Computed values

Calculations on tetragonal CrN2Zr in P4/mmm, no. 123 (+0.75% biaxial strain in the (001) plane) with GGA-PBEsol yield a net moment of 0.71 μB per atom. Calculations on tetragonal Bi2BrO4Pr in P4/mmm, no. 123 with HSE06 yield a net moment of 0.24 μB per atom. Calculations on tetragonal Cr3N4Nb in P4/mmm, no. 123 with GGA-PBE yield a net moment of 0.98 μB per atom. With PBE+U, we obtain for rhombohedral CdMnSeTe in R3m, no. 160 (+2% uniaxial strain along [0001], other dimensions held) (remark: not the ground state) a net moment of 1.25 μB per atom. Calculations on La3MnPbO8 in Cmcm with r²SCAN yield a net moment of 0.15 μB per atom. Calculations on tetragonal La2Na2O10V3 in I4/mmm, no. 139 with PBE+U yield a net moment of 0.18 μB per atom. With GGA-PBEsol, we obtain for calcite-type iron(III) borate (remark: not the ground state) a net moment of 0.91 μB per atom. With LDA, we obtain for orthorhombic Fe2MnNi5 in C222, no. 21 a net moment of 1.37 μB per atom. With r²SCAN, we obtain for orthorhombic Cr3MgO6 in Cmmm, no. 65 a net moment of 0.80 μB per atom. Calculations on LiCoTi2F11 in C2/m with PBE+U yield a net moment of 0.20 μB per atom. Calculations on trigonal SeTe3V2 in P3m1, no. 156 (on the lattice of Mo2SeTe3) with rev-vdW-DF2 yield a net moment of 0.28 μB per atom. Calculations on rhombohedral CoCu in R-3m, no. 166 with MS2 yield a net moment of 0.88 μB per atom. With revPBE, we obtain for MnSe in I-4m2 a net moment of 0.00 μB per atom. Calculations on monoclinic Fe3InNa4O8 in C2/m, no. 12 with r²SCAN yield a net moment of 0.31 μB per atom. With LDA, we obtain for tetragonal EuO6PbTi2 in I-42m, no. 121 a net moment of 0.68 μB per atom. Calculations on monoclinic AgMoP2Se6 in C2, no. 5 with GGA-PBEsol yield a net moment of 0.30 μB per atom. Calculations on orthorhombic FeMnNi9Pt in Amm2, no. 38 with GGA-PBEsol yield a net moment of 0.97 μB per atom. With r²SCAN, we obtain for monoclinic Cr2F2O4S in C2/c, no. 15 a net moment of 0.00 μB per atom. Calculations on hexagonal Cr4GeO7 in P63, no. 173 with PBE+U yield a net moment of 0.00 μB per atom. Calculations on alpha-bismuth iron oxide (at 2 GPa) with PBEsol+U yield a net moment of 0.00 μB per atom. As measured, BiFeO3 (perovskite) has a saturation moment per atom of 0.01 μB (in a saturating field, 5 K, weak ferromagnetism of canted antiferromagnet, epitaxial film, SQUID magnetometry). Calculations on orthorhombic Ir3Mn in Cmcm, no. 63 with SCAN yield a net moment of 0.00 μB per atom. Calculations on cubic Ni4O8SiTi in F-43m, no. 216 (+1.6% uniaxial strain along [001]) with r²SCAN yield a net moment of 0.57 μB per atom. Calculations on Sr3Ru2NiO9 in Cmcm with r²SCAN yield a net moment of 0.40 μB per atom. With LDA, we obtain for nickel (Ni) a net moment of 0.59 μB per atom. As measured, it has a saturation moment per atom of 0.606 μB (extrapolated to 0 K).